{"formula": "As2GeScSiZr", "sg": "Pmm2, orthorhombic", "xc": "LDA", "near-Fermi-level density of states (DOS, window half-width ≈ 0.4 eV) [states/eV per atom]": 0.529}
{"formula": "MoTe8TiW2", "sg": "P-6m2, hexagonal", "case": "+0.75% uniaxial strain along [11-20]", "xc": "r²SCAN+rVV10", "near-Fermi-level density of states (DOS, window half-width ≈ 0.4 eV) [states/eV per atom]": 0.225, "strain energy per atom [meV per atom]": 0.458, "uniaxial normal stress (compression negative) [GPa]": 0.777}
{"formula": "fluorite-type lutetium dihydride", "xc": "HSE", "near-Fermi-level density of states (DOS, window half-width ≈ 0.4 eV) [states/eV per atom]": 0.158}
{"formula": "Al5As6In", "sg": "P-31m, trigonal", "case": "-3% uniaxial strain along [1-100]", "xc": "LDA", "near-Fermi-level density of states (DOS, window half-width ≈ 0.4 eV) [states/eV per atom]": 0.295, "strain energy per atom [meV per atom]": 3.737, "uniaxial normal stress (compression negative) [GPa]": -2.134}
{"formula": "HfO4Ta", "sg": "I41md, tetragonal", "case": "on the lattice of HfVO4", "xc": "OFR2", "near-Fermi-level density of states (DOS, window half-width ≈ 0.4 eV) [states/eV per atom]": 0.438}
{"formula": "Co2ZnZr2", "sg": "C2/m, monoclinic", "xc": "r²SCAN", "remark": "doubtful: the cells may be in different spin or electronic states, so their differences needn't come from the stated change", "near-Fermi-level density of states (DOS, window half-width ≈ 0.4 eV) [states/eV per atom]": 0.851, "maximum zone-centre vibrational frequency of the computational cell [cm-1]": 251.8}
{"formula": "La6N4SSe", "sg": "C2/m, monoclinic", "xc": "LDA", "near-Fermi-level density of states (DOS, window half-width ≈ 0.4 eV) [states/eV per atom]": 0.206}
{"formula": "ordered Ba2.5Ca1.5Cd", "sg": "P1, triclinic", "xc": "HSE", "near-Fermi-level density of states (DOS, window half-width ≈ 0.4 eV) [states/eV per atom]": 1.027, "polycrystalline shear modulus in the Voigt-Reuss-Hill approximation [GPa]": 6.75, "E_Hill [GPa]": 17.07, "maximum zone-centre vibrational frequency of the computational cell [cm-1]": 119.9, "enthalpy of mixing ΔH_mix from the I4/m end members Ca4Cd and Ba4Cd [meV per atom]": 26.95, "Poisson's ratio (Voigt–Reuss–Hill average)": 0.264}
{"formula": "FMgO4Ru", "sg": "C2/m, monoclinic", "xc": "PBEsol+SOC", "near-Fermi-level density of states (DOS, window half-width ≈ 0.4 eV) [states/eV per atom]": 0.504, "largest atomic spin magnetic moment [μ_B]": 0.486, "magnitude of the largest atomic orbital magnetic moment [μ_B]": 0.031}
{"formula": "GeRu2SiSr", "sg": "I4mm, tetragonal", "xc": "HISS", "near-Fermi-level density of states (DOS, window half-width ≈ 0.4 eV) [states/eV per atom]": 0.159, "enthalpy of mixing ΔH_mix from the I4/mmm end members SrRu2Ge2 and SrRu2Si2 [meV per atom]": -3.233}
{"formula": "SiGe5P6", "sg": "Cm", "xc": "r²SCAN+D3(BJ)", "near-Fermi-level density of states (DOS, window half-width ≈ 0.4 eV) [states/eV per atom]": 0.037, "maximum zone-centre vibrational frequency of the computational cell [cm-1]": 481.0, "enthalpy of mixing ΔH_mix from the R-3m end members SiP and GeP [meV per atom]": 1.673}
{"formula": "Co3Nb2O8", "sg": "P-1", "xc": "vdW-DF-cx", "near-Fermi-level density of states (DOS, window half-width ≈ 0.4 eV) [states/eV per atom]": 0.615, "spin polarization near the Fermi level [%]": -96.55, "largest atomic spin magnetic moment [μ_B]": 2.536}
{"formula": "SSnTe7Zr3", "sg": "P3m1, trigonal", "xc": "HSE", "near-Fermi-level density of states (DOS, window half-width ≈ 0.4 eV) [states/eV per atom]": 0.168}
{"formula": "PbSn2Te3", "sg": "P6322, hexagonal", "xc": "r²SCAN-L", "near-Fermi-level density of states (DOS, window half-width ≈ 0.4 eV) [states/eV per atom]": 0.147}
{"formula": "Ba6NaCd2In3", "sg": "Immm", "case": "-1% biaxial strain in the (010) plane", "xc": "GGA-PBEsol", "near-Fermi-level density of states (DOS, window half-width ≈ 0.4 eV) [states/eV per atom]": 0.789, "strain energy per atom [meV per atom]": 0.786, "average in-plane stress (σ_xx + σ_yy)/2 (tensile > 0) [GPa]": -0.349}
{"formula": "ZnInAl3", "sg": "Cm", "xc": "GGA-PBEsol", "near-Fermi-level density of states (DOS, window half-width ≈ 0.4 eV) [states/eV per atom]": 0.398}
{"formula": "O4TaV", "sg": "F222, orthorhombic", "xc": "N12", "remark": "not the ground state", "near-Fermi-level density of states (DOS, window half-width ≈ 0.4 eV) [states/eV per atom]": 0.585, "largest atomic spin magnetic moment [μ_B]": 1.539}
{"formula": "AgSnSb", "sg": "Ima2", "xc": "r²SCAN", "remark": "doubtful: the k-mesh, or the interpolation on it, may be too coarse", "near-Fermi-level density of states (DOS, window half-width ≈ 0.4 eV) [states/eV per atom]": 0.431, "maximum zone-centre vibrational frequency of the computational cell [cm-1]": 141.9}
{"formula": "La3Fe6Si2Ge", "sg": "C2/m", "xc": "LDA", "near-Fermi-level density of states (DOS, window half-width ≈ 0.4 eV) [states/eV per atom]": 0.858, "spin polarization near the Fermi level [%]": -12.26, "largest atomic spin magnetic moment [μ_B]": 1.781}
{"formula": "FeNb10Re", "sg": "I4/mmm, tetragonal", "xc": "TM", "near-Fermi-level density of states (DOS, window half-width ≈ 0.4 eV) [states/eV per atom]": 0.986, "spin polarization near the Fermi level [%]": 2.02, "largest atomic spin magnetic moment [μ_B]": 1.524}
{"formula": "Hf2N6Ti3Zr", "sg": "C2/m, monoclinic", "xc": "HSEsol+SOC", "near-Fermi-level density of states (DOS, window half-width ≈ 0.4 eV) [states/eV per atom]": 0.306}
{"formula": "AgGa2LaZn", "sg": "F222, orthorhombic", "xc": "GGA-PBEsol", "near-Fermi-level density of states (DOS, window half-width ≈ 0.4 eV) [states/eV per atom]": 0.417}
{"formula": "ordered V3Sn0.5Ge0.5", "sg": "Pm-3, cubic", "xc": "GGA-PBEsol", "near-Fermi-level density of states (DOS, window half-width ≈ 0.4 eV) [states/eV per atom]": 1.297, "polycrystalline shear modulus in the Voigt-Reuss-Hill approximation [GPa]": 47.90, "E_Hill [GPa]": 132.4, "maximum zone-centre vibrational frequency of the computational cell [cm-1]": 278.4, "enthalpy of mixing ΔH_mix from the Pm-3n end members V3Sn and V3Ge [meV per atom]": 14.66, "Poisson's ratio (Voigt–Reuss–Hill average)": 0.382}
{"formula": "Ba4NiPt", "sg": "P2/m, monoclinic", "xc": "HSE", "near-Fermi-level density of states (DOS, window half-width ≈ 0.4 eV) [states/eV per atom]": 0.533, "enthalpy of mixing ΔH_mix from the R-3m end members Ba2Pt and Ba2Ni [meV per atom]": 2.000}